Simulation summary

[r2SCAN] ScTi₃Mo₃ in R-3: ρ = 6.75 g/cc, energy relative to competing phases = 104 meV per atom, cohesive energy = 4.99 eV per atom, density of states at the Fermi energy = 0.93 per eV per atom
[r2SCAN] BeGa₂O₄ in Pnma: ρ = 5.59 g/cc, energy relative to competing phases = 7 meV per atom, cohesive energy = 5.31 eV per atom
[r2SCAN+rVV10] GeAs₂Te₄ in C2/m: ρ = 6.06 g/cc, energy relative to competing phases = 15 meV per atom, cohesive energy = 2.90 eV per atom [experimental value: GeAs2Te4 (trigonal, R-3m): density 6.26 g/cm³ (X-ray density)]
[rev-vdW-DF2] Na₈Pd₄TeS₇ in Pm: ρ = 3.84 g/cc, energy relative to competing phases = 24 meV per atom
[PBEsol] LiVO₃ in R3c: ρ = 3.75 g/cc, energy relative to competing phases = 19 meV per atom [experimental value: LiVO3 (monoclinic, C2/c): density 3.0005 g/cm³]
[r2SCAN] Y6Al2N in Fm-3m: ρ = 4.50 g/cc, energy relative to competing phases = 76 meV per atom, cohesive energy = 4.70 eV per atom, density of states at the Fermi energy = 0.84 per eV per atom
[r2SCAN+U] HoNbO₃ in P2₁: ρ = 8.15 g/cc, energy relative to competing phases = -52 meV per atom
[r2SCAN] BaAl₄SnTe₈ in C2: ρ = 4.70 g/cc, energy relative to competing phases = 39 meV per atom, cohesive energy = 3.45 eV per atom
[r2SCAN] Ti₈C₆N in Fm-3m: ρ = 4.87 g/cc, energy relative to competing phases = 32 meV per atom, cohesive energy = 6.95 eV per atom, density of states at the Fermi energy = 0.35 per eV per atom
[r2SCAN] Ge₂SiO₆ in P4₂/mnm: ρ = 5.66 g/cc, energy relative to competing phases = 62 meV per atom, cohesive energy = 5.43 eV per atom
[PBEsol] BaAlGe3 in I4mm: ρ = 5.61 g/cc, energy relative to competing phases = 25 meV per atom, density of states at the Fermi energy = 0.33 per eV per atom
[r2SCAN+rVV10] Pt3B8S14 in P-3: ρ = 4.50 g/cc, energy relative to competing phases = 31 meV per atom, cohesive energy = 4.93 eV per atom
[r2SCAN] V7CrFe8Sb8 in F-43m: ρ = 7.42 g/cc, energy relative to competing phases = 88 meV per atom, cohesive energy = 4.00 eV per atom, density of states at the Fermi energy = 0.55 per eV per atom
[r2SCAN] Na₄MgHgF₈ in F-43m: ρ = 3.99 g/cc, energy relative to competing phases = 73 meV per atom, cohesive energy = 3.76 eV per atom
[r2SCAN+rVV10] As₂TeS₂ in Pnn2: ρ = 4.33 g/cc, energy relative to competing phases = 20 meV per atom, cohesive energy = 3.07 eV per atom
[r2SCAN+U] InVO4 in Cmcm: ρ = 4.69 g/cc, energy relative to competing phases = -44 meV per atom [experimental value: InVO4 (phase not stated): density 4.61 g/cm³ (crystalline phase)]
[r2SCAN+rVV10] MgSc₂S₃ in Immm: ρ = 3.32 g/cc, energy relative to competing phases = 72 meV per atom, cohesive energy = 5.18 eV per atom, density of states at the Fermi energy = 0.41 per eV per atom
[r2SCAN] C40 VSi2 in P6422: ρ = 4.75 g/cc, energy relative to competing phases = -115 meV per atom, cohesive energy = 5.13 eV per atom, density of states at the Fermi energy = 0.52 per eV per atom [experimental value: density 4.71 g/cm³ (CrSi2 type, X-ray density)]
[r2SCAN] Rh₆VO₄(PO₄)₅ in Imm2: ρ = 4.46 g/cc, energy relative to competing phases = 7 meV per atom, cohesive energy = 5.14 eV per atom
[r2SCAN] Cs₅TlSc₂(BO₃)₄ in P-1: ρ = 4.35 g/cc, energy relative to competing phases = 2 meV per atom, cohesive energy = 5.58 eV per atom
[r2SCAN] SrScRhO₄ in Pnma: ρ = 5.92 g/cc, energy relative to competing phases = 34 meV per atom, cohesive energy = 5.84 eV per atom
[r2SCAN+U] Mo₂Si₂O₇ in C2/m: ρ = 4.61 g/cc, energy relative to competing phases = 24 meV per atom
[r2SCAN+rVV10] Li₂CdZnBi₂ in P-4m2: ρ = 6.87 g/cc, energy relative to competing phases = 22 meV per atom, cohesive energy = 2.18 eV per atom, density of states at the Fermi energy = 0.00 per eV per atom
[PBEsol] ScNb2MoC3H in R3m: ρ = 7.01 g/cc, energy relative to competing phases = 94 meV per atom, density of states at the Fermi energy = 0.35 per eV per atom
[r2SCAN] LiInPb₂ in P4/mmm: ρ = 8.48 g/cc, energy relative to competing phases = 41 meV per atom, cohesive energy = 2.56 eV per atom, density of states at the Fermi energy = 0.36 per eV per atom
[r2SCAN+U] Bi2MnTiO6 in P1: ρ = 7.11 g/cc
[r2SCAN] V₇MnFe₁₆Ga₄Al₄ in I4/mmm: ρ = 7.76 g/cc, energy relative to competing phases = 60 meV per atom, cohesive energy = 4.42 eV per atom
[r2SCAN] TbNi₂Al₃ in P6/mmm: ρ = 6.30 g/cc, energy relative to competing phases = 24 meV per atom, density of states at the Fermi energy = 0.48 per eV per atom
[r2SCAN+U] Y₄Cu₂O₇ in C2/m: ρ = 5.00 g/cc, energy relative to competing phases = 83 meV per atom
[r2SCAN+rVV10] WSeS in P-3m1: ρ = 8.44 g/cc, energy relative to competing phases = 13 meV per atom, cohesive energy = 5.48 eV per atom
[r2SCAN+rVV10] M′-NdTaO₄: ρ = 8.21 g/cc, energy relative to competing phases = -69 meV per atom
[r2SCAN] Li₃CuS₈ in C2/m: ρ = 2.72 g/cc, energy relative to competing phases = 67 meV per atom, cohesive energy = 3.22 eV per atom, density of states at the Fermi energy = 0.40 per eV per atom